Simulation summary

| formula | symmetry | system | method | result |
|---|---|---|---|---|
| tungstenite (tungsten disulfide) | P6_3/mmc, #194 | vanadium replacing W | r2SCAN+rVV10 with HSE06 band edges | transition level above valence band (0/-1) 0.09 eV; transition level below conduction band (0/-1) 1.48 eV |
| orthorhombic CoErSi2 | Cmcm, #63 | neutral Co monovacancy, under cobalt-rich conditions | r²SCAN | defect formation energy 1.15 eV |